{"compound": "gas-phase reaction YCl2Br → YCl2 + Br", "method": "PBE0-D3(BJ)", "reactant Y-Br distance to the leaving group [Å]": 2.586, "total Mayer-Wiberg bond order to the leaving ligand": 0.97, "relaxed force constant (1/compliance constant) of the scissile bond [N/m]": 166, "Bader fragment charge of the leaving ligand before dissociation [e]": -0.70, "unrelaxed electronic dissociation energy [kJ mol⁻¹]": 461}
{"compound": "V_O–H complex near the a-SiO2/a-InGaZnO4 interface", "system": "at a depth of 2.2 Å in amorphous InGaZnO4 from interface 1", "method": "hybrid DFT (HSE06)", "remark": "one site in one model; one charge is only metastable; the passivant doesn't stay bonded at the defect; includes a wider rearrangement of the stack; its depth differs with its charge; this method missed its lab check", "Et − Ev (+3/+2), a-InGaZnO4 [eV]": 3.79}
{"compound": "gas-phase reaction SiEtCl3 → SiHCl3 + C2H4", "method": "CCSD(T)//PBE0-D3(BJ)", "remark": "not checked against measurements", "one-step enthalpy of the transition state relative to the reactants at 298 K [kJ mol⁻¹]": 357.0}
{"compound": "Si2H6 on Ru/Si-terminated RuSi(110) (CsCl prototype)", "method": "RPBE//rev-vdW-DF2", "remark": "the same calculation in rev-vdW-DF2 missed its lab check on binding energies; an adsorbate has partly split", "adsorption free energy in the harmonic approximation at 200 °C and 10 Pa [eV]": -0.44, "adsorption free energy in the harmonic approximation at 300 °C and 10 Pa [eV]": -0.17, "adsorption free energy in the harmonic approximation at 400 °C and 10 Pa [eV]": 0.10}